{"formula": "bare W(110) surface", "case": "reaction [C2H3O2]* + Hf(OiPr)4 → OiPr* + [C2H3O2]Hf(OiPr)3* (Hf(OiPr)4 = tetraisopropoxohafnium) at a full inhibitor layer of acetic acid (bound by AcOH → C2H3O2* + ½ H2; 7.4 per nm²), less one molecule per cell,, 1.48 nm² supercell", "xc": "optB88-vdW//r2SCAN+rVV10", "remark": "not checked against measurements; from a constrained structure, not a true saddle", "transition-state energy relative to the separated reactants [eV]": 3.64, "activation barrier from the adsorbed state [eV]": 4.66}
{"formula": "amorphous In-Ga-Zn-O (In:Ga:Zn = 4:2:3)", "case": "H atom (neighbours In at 1.81 Å (which has 5 O), Zn at 1.99 Å (4 O); nearest O at 2.52 and 2.71 Å; H at 2.16 Å) at an O vacancy holding two H (charge 0; as two H on metals; the missing O was bonded to 3 In and 1 Zn; nearest metals Zn at 2.1 Å, In at 2.2 Å, In at 2.3 Å, In at 2.5 Å and Zn at 3.1 Å)", "xc": "HSE06 on r2SCAN geometries", "remark": "such values missed their lab check, which had only other elements; a learned potential made the glass", "nuclear quadrupole coupling constant C_Q of ²H [MHz]": 0.059, "quadrupolar asymmetry": 0.07}
{"formula": "tetragonal molybdenum disilicide", "sg": "I4/mmm", "case": "C11b crystal, compressed along [100], cell otherwise free to relax", "xc": "DFT (PBEsol)", "σ_true (compression positive) at compressive strain ε = 0.8% [GPa]": 3.01, "σ_true (compression positive) at compressive strain ε = 2% [GPa]": 7.67, "σ_true (compression positive) at compressive strain ε = 4% [GPa]": 15.8, "σ_true (compression positive) at compressive strain ε = 6% [GPa]": 24.4, "σ_true (compression positive) at compressive strain ε = 8% [GPa]": 32.8, "σ_true (compression positive) at compressive strain ε = 10% [GPa]": 40.7}
{"formula": "OH-terminated 4H-SiC(0001) (one OH per surface Si atom)", "case": "band of the Si-O stretch of OH bonded to Si (mixed with the motion of the slab's own bonds; 2 modes per cell) at the reacting site before the step O-H* + SiMe3(NMe2) → O-SiMe3* + HNMe2, cell area 1.0 nm²", "xc": "DFT (PBEsol)", "remark": "not checked against measurements; an idealized termination; rough, from few k-points", "sum of the two in-plane components of the infrared intensity per cell [km/mol]": 42}
{"formula": "SiHCH3* dissociation to CH3* + SiH* on TaSi2(10-12)-Si", "xc": "rev-vdW-DF2", "remark": "not checked against measurements; the surface itself rearranges", "reaction energy with each species adsorbed separately [eV]": 0.10}
{"formula": "Si(100)-(2×1), with one H on each dimer atom", "case": "surface Si atom (bonded to H and 2 Si, and to O of the adsorbate; level with the adsorbate-free surface's top heavy atom) beside reacted MoO2Cl2 (split into Cl2HMoO (with H from the slab, on Si) and O (on Si)), coverage 0.85 per nm²", "xc": "r2SCAN+rVV10", "remark": "other products may be lower", "bond length d(Si-H) [angstrom]": 1.49, "lower end of the Si–Si bond-length range [angstrom]": 2.34, "longest Si–Si bond length [angstrom]": 2.35, "surface–adsorbate Si–O bond length [angstrom]": 1.65}
{"formula": "NH2O⁻-induced rupture of the Si–C bond of Si(OH)3-CH2SiH3 (a molecular model of SiC or SiCO) in aqueous media", "case": "3 additional explicit H₂O, etchant at 1 mol L⁻¹, associative reaction path", "xc": "PBE0-D3(BJ)/SMD//B3LYP-D4", "remark": "this method missed its lab check; B3LYP-D4 and ωB97M-V disagree, so the saddle may be misplaced", "free energy of activation ΔG_act (25 °C, max. rise from reactants or any prior minimum) [kJ mol⁻¹]": 133.2, "log10 of the pseudo-first-order Eyring rate constant per bond in s⁻¹ at 25 °C and 1 mol/L etchant": -10.5}
{"formula": "amorphous InGaZnO4 (cooled at 270 K/ps)", "case": "O atom (neighbours Zn at 1.99 Å (which has 3 O), Ga at 1.99 Å (5 O), Ga at 2.05 Å (5 O), In at 2.20 Å (6 O); 2.74 Å from the defect) at an O vacancy (charge 0; the missing O was bonded to 1 Ga and 2 Zn; nearest metals Ga at 1.5 Å, Zn at 1.7 Å, Zn at 1.9 Å, Ga at 2.7 Å and Ga at 2.7 Å)", "xc": "HSE06 ΔSCF on r2SCAN geometries", "remark": "not checked against measurements; a learned potential made the glass; includes a lasting rearrangement of the glass", "oxygen 1s core-level binding energy minus its mean value in the film without defects [eV]": 0.46}